crystal	space group	system	functional	remark	result
InGaZnO$_{4}$	P2/m, no. 10	cobalt replacing gallium, ordered cations, ground-state configuration in each charge state	HSE06 hybrid DFT	the spin is unsure; the supercell may bias an open shell's anisotropy; not checked against measurements	algebraically smallest eigenvalue of P$_{ij}$, the elastic dipole tensor, in the +1 charge state with E$_{F}$ at the valence-band edge (positive if the crystal expands) -1.3 eV; second-largest principal value of the elastic dipole tensor P$_{ij}$ at q = +1 with the Fermi level at the valence band edge (positive sign for expansion) -1.0 eV; largest principal value of the elastic dipole tensor in charge state +1 with the Fermi level at the VBM (positive for lattice expansion) 0.6 eV
Zr(NMe2)4 adsorbed on Si(100)-(2×1), with one OH and one H on each dimer, and every OH on the same side of the row	-	adsorbed without dissociation, 0.85/nm²	r2SCAN+rVV10	at best metastable, as a reacted form is lower in r2SCAN+rVV10	closest bonding distance of adsorbate Zr to surface O 2.43 Å; shortest H···N hydrogen-bond distance (surface O-H donor) 1.61 Å; largest Δd(Zr-N) on adsorption 0.089 Å; largest Δd(C-N) on adsorption 0.020 Å
gas-phase dissociation SiBr(OMe)3⁺ → SiBr(OMe)2 + OCH3⁺ (rearranged)	-	-	ωB97M-V//ωB97X-D3(BJ)	not checked against measurements	dissociation energy at 0 K 2.55 eV
wurtzite AlN with Sr on 8.33% of the cation sites and Si on 8.33% of the cation sites	-	stress-free, one quasi-random Al40Sr4Si4N48 cell	r2SCAN+rVV10	-	v$_{L}$ along c at constant D 10.07 km/s